DFT results

RbGaH (R-3m, rhombohedral), lattice fixed to that of KGaH by r2SCAN+rVV10 => computed band gap 0.00 eV
rock-salt TiN (Fm-3m), +2.4% biaxial strain in the (111) plane, other dimensions held by DFT (LDA) => computed band gap 0.00 eV [experiment: unstrained TiN (rock-salt (B1), Fm-3m): band gap 0 eV (a metal, no gap)]